Simulation summary

Formula  Symmetry  Theory  Remark  Result  measured
ScHfSb  No. 139  r²SCAN  -  electron occupation of the 5p subshell per antimony atom 3.8; band center ε_5p − EF of occupied Sb states -3.53 eV  -
Rb2CeTbSe4  P2/m  r2SCAN+rVV10  -  net magnetisation (Tb-4f moments not included) 1 μB per formula unit; magnetization excluding the Tb 4f moments 0.046 T  -
Sr6Sn2O  No. 14  r2SCAN shifted to the HSE06 gap  -  static refractive index n(0) 3.80; high-frequency dielectric constant 14.4; refractive index at a wavelength of 589 nm 3.81; Δn(λ → ∞) 0.030; birefringence at 589 nm 0.198; photon energy at which the direct absorption coefficient reaches 1 μm⁻¹ 0.72 eV  -
Ni2V2O7  P21/c  r2SCAN+U  -  Curie–Weiss temperature -0.92 K  -
Sr3AsP2  No. 189  r2SCAN+rVV10  -  electron mass m* in the basal (ab) plane 1.1 m0; electron effective mass along c 0.14 m0  -
LaRhSn  P-62m  r²SCAN  -  worst-axis resistivity scaling figure of merit ρ0 × λ 22.9 ×10⁻¹⁶ Ω m²  -
Li2PaF6  No. 162  HSE06  -  maximum absolute site-projected moment within Pa spheres 0.80 μB  -
CeZnSbO  P4/nmm  r²SCAN  -  volume magnetization μ0M 0.14 T; spin polarization at the Fermi level 84 %  -
cerium phosphide  No. 225  r2SCAN+rVV10  -  unscreened Drude plasma frequency ħω_p 2.11 eV; lowest plasmon energy 11.13 eV; solar energy absorption of an opaque layer 65 %; luminous transmittance T_lum for a 10 nm thin film 38 %; absorptive part ε2 of the interband dielectric function averaged from 800 to 2500 nm 6.2  -
La4N2S3  No. 15  r²SCAN  -  single-crystal elastic constant C44 30.4 GPa; single-crystal elastic constant C55 40.4 GPa; single-crystal elastic constant C66 34.4 GPa; single-crystal elastic constant C15 1.0 GPa; single-crystal elastic constant C25 -12.1 GPa; single-crystal elastic constant C35 -10.8 GPa  -
C12H6CdF2N2O4  No. 15  HSE06  -  calculated bandgap 4.7 eV  -
CaGeIrO6  No. 163  r²SCAN  -  electron occupation of the 4s subshell per germanium atom 0.6; Ge 4s-band center vs. VBM (occupied states) -7.56 eV; electron occupation of the 4p subshell per germanium atom 0.9; Ge 4p-band center vs. VBM (occupied states) -5.07 eV; electron occupation of the 5d subshell per iridium atom 6.0; Ir 5d-band center vs. VBM (occupied states) -4.80 eV  -
BaRh2BiSb  No. 11  r²SCAN  -  Bader volume averaged over Ba sites 25.3 Å^3; Bader volume averaged over Rh sites 22.4 Å^3; Bader volume averaged over Bi sites 25.9 Å^3; Bader volume averaged over Sb sites 24.5 Å^3  -
FeVO3  No. 14  r2SCAN+U  -  E_f -2.1 eV per atom  -
Sc2AgGa3  No. 69  r²SCAN  -  avg. Bader charge (Sc) 1.48 e; avg. Bader charge (Ag) -0.97 e; avg. Bader charge (Ga) -0.66 e  -
C8H6Cl4CuN4  P21/c  r2SCAN+rVV10  -  electron occupation of the 1s subshell per hydrogen atom 0.6; H 1s-band center vs. VBM (occupied states) -6.46 eV; electron occupation of the 3p subshell per chlorine atom 5.3; Cl 3p-band center vs. VBM (occupied states) -2.59 eV  -
Sc2MoRu3  No. 65  r²SCAN  -  volume per atom 16 Å³ per atom  -
V5Mn6Ga  Immm  r²SCAN  -  fractional change in magnetic moment per fractional change in volume 1.74; bulk modulus 83.9 GPa  -
HfZrCSe  No. 187  r²SCAN  -  Bader volume averaged over Hf sites 12.7 Å^3; Bader volume averaged over Zr sites 13.1 Å^3; Bader volume averaged over C sites 15.1 Å^3; Bader volume averaged over Se sites 23.7 Å^3  -
Mg2ZnTe3  No. 9  r2SCAN+rVV10  -  single-crystal elastic constant C44 14.4 GPa; single-crystal elastic constant C55 13.8 GPa; single-crystal elastic constant C66 18.1 GPa; single-crystal elastic constant C15 6.3 GPa; single-crystal elastic constant C25 -5.6 GPa; single-crystal elastic constant C35 -0.1 GPa  -
Au4SnP10  R3m  r²SCAN  -  Bader volume averaged over Au sites 23.5 Å^3; Bader volume averaged over Sn sites 20.0 Å^3; Bader volume averaged over P sites 18.0 Å^3  -
Sr2Ir5Ga4  No. 69  r²SCAN  -  E_f -0.6 eV per atom  -
ScTi2Ni9  P4/mmm  r²SCAN  metallic, and in good metals electrons carry most of the heat  B/G 2.10; P-wave velocity VP 6.33 km s⁻¹; vt 3.42 km s⁻¹; mean sound speed 3.81 km s⁻¹; ΘD 500 K; κL,min 1.4 W/m-K  -
garnet-type Mn3Cr2Ge3O12  -  r2SCAN+U  -  energy above the convex hull 10 meV atom⁻¹; mass density 5.16 g/cm^3  density 5.197 g/cm³ (garnet, X-ray density)